[v2-sregTM] tetragonal Ba2As (barium arsenide) (I4/mmm), (100)-oriented surface, 12.3 Å thick film: DOS near EF (about ±0.2 eV) = 0.803 states/eV per atom
[MACE-MPA-0 (machine-learned potential)] CaCuIn2 (Cmcm), (010) surface, 10.6 Å film: E_surf = 0.6 J/m2
[r²SCAN+D3(BJ)] orthorhombic intermetallic NbAu (Cmme), (100)-oriented surface, 3.6 Å thick film: electron work function = 4.3 eV
[rVV10] 1T-TiSe2 (P-3m1), Mn substituting for Ti, 1 in 9: DOS near EF (about ±0.4 eV) = 0.403 states/eV per atom, spin polarization near EF = -1.80 %, total magnetization of the cell = 2.846 μ_B, largest single-site spin moment (m_max) = 2.843 μ_B
[DFT-r2SCAN] monoclinic Ca2RhGeSn (C2/m), neutral Rh vacancy, 30-atom supercell, referenced to the pure elements: formation energy E_f = 2.2 eV
[DFT-HSE06] monoclinic MgAg2SiSSe3 (Cm), (010)-oriented surface, 12.2 Å thick film: E_surf = 0.4 J/m2
[HSEsol] NiV2O6 (Amm2): largest single-site spin moment (m_max) = 1.728 μ_B
[HISS] tetragonal NbNiSi2 (niobium nickel silicide) (P4/nmm), (100)-oriented surface, 3.5 Å thick film: largest single-site spin moment (m_max) = 0.166 μ_B
[DFT (LDA)] triclinic nickel tetrafluoride (P-1), Cl-for-F substitution (3-fold site), 1-in-28 replacement: total magnetization of the cell = 14 μ_B, largest single-site spin moment (m_max) = 1.660 μ_B
[DFT-r2SCAN] potassium cuprate(III), slab model of the (100) surface, film thickness ~9 Å: electron affinity = 3.1 eV
[DFT-PBEsol] orthorhombic ordered Hf0.5Zr0.5N (Pmmn), (001)-oriented surface, 16.3 Å thick film: E_surf = 2.3 J/m2
[DFT-r2SCAN] L12 Pt3Sn (Pm-3m), Al-for-Pt substitution, 1-in-24 replacement: unit-cell edge length a = 4.027 Å, doped-site bond distance d_avg, averaged over the 12 nearest neighbours = 2.801 Å, atomic volume change ΔΩ/Ω0 = 0.136 %